DFT results

Compound; Case; Functional; Remark; Energy of adsorption, negative when adsorption is favorable [eV]
Zr(NMe2)4 adsorbed on bare RuAl(110); coverage 1.00 per nm², intact; rev-vdW-DF2; the same calculation in r2SCAN+rVV10 missed its lab check; -3.05